Computed values

r2SCAN gives YBa₂F₇ (space group C2/c) a formation energy of -4.30 eV atom⁻¹.

r2SCAN+rVV10 gives the (101) surface of CoScSi (space group Pnma) a work function Φ of 3.43 eV.

r2SCAN+rVV10 predicts that Ta5B6 (space group Cmmm) has a crystal density of 13.83 g cm⁻³, a ΔE vs. competing phases of -1 meV atom⁻¹, a cohesion energy of 8.09 eV atom⁻¹ and a D(EF) of 0.23 per eV per atom.

r2SCAN+rVV10 gives ZIS (space group P3m1) a crystal density of 4.42 g cm⁻³ and a cohesion energy of 3.52 eV atom⁻¹. Measurements on ZnIn2S4 ((III)a layered polytype, R3m) find a density of 4.42 g/cm³.

r2SCAN+rVV10 predicts that rubidium pentasulfide (space group P2₁2₁2₁) has a crystal density of 2.83 g cm⁻³, a ΔE vs. competing phases of -17 meV atom⁻¹ and a cohesion energy of 3.18 eV atom⁻¹. When it is measured, the density is 2.67 g/cm³.

r2SCAN predicts that the (101̄2) surface of Co₅Fe (space group P3̄m1) has a work function Φ of 4.85 eV.

r2SCAN predicts that the (111) surface of Mn₃Ta₅ (space group P4/mmm) (treated as non-magnetic) has a specific surface energy of 3.19 J m-2.

PBEsol with ACBN0's U's predicts that In₂CdCu₂Se₅ (space group Cm) has a mean ACBN0 U_p of the most electronegative anion of 2.8 eV.